At the r2SCAN level, Ag2Nb4O11 in Cc shows a depth of the self-trapped hole's level of 1.44 eV, a hole self-trapping energy of 0.69 eV and a depth of the level of a hole self-trapped on O of 0.00 eV.

According to HSE06 (on a learned potential's structures, which DFT didn't relax again where its forces were small, with any size correction from that potential's own relaxations, and in HSE06's lattice), Mn2Ti3O8 in C2/m (remark: here with no correction for the supercell's size) has a migration barrier for interstitial Cu along the easiest path, by HSE06 of 0.31 eV.

According to HSE06, Cu2HgSnTe3Se in Cm has a calculated band gap of 0.29 eV.

At the HSE06 level, InGaTe in P3m1 shows a magnetic moment of 0.00 μB/atom.

At the r2SCAN level, the Ta2WB2 (201) surface in P4/mbm shows a work function of 4.60 eV.

According to r²SCAN+rVV10, the TiP2S6 (111) surface in Fdd2 has a surface energy of 0.25 J/m2.

At the HSE06 level, Be4Te3Se in P-4m2 shows a calculated least direct gap of 2.60 eV.

According to HSE06, Ba4PtTi3O12 in R-3m has a calculated least direct gap of 3.33 eV.

According to PBEsol, Li5As4 in C2/m has a density of 3.56 g/cm³, an energy above competing phases of 19 meV/atom and a states at Fermi level of 0.17 per eV per atom.

According to r2SCAN, the NiPd2Te2 (010) surface in Ibam has an adsorption energy of H by r2SCAN of 0.43 eV, an adsorption energy of OOH by r2SCAN of 4.557 eV and an adsorption energy of H less that of OOH by r2SCAN of -4.13 eV.

According to r²SCAN+rVV10, CrTe5 in P2/m has a magnetic moment of 0.00 μB/atom.

At the r2SCAN level, the ScHf2N3 (10-12) surface in P-3m1 shows a work function of 1.93 eV.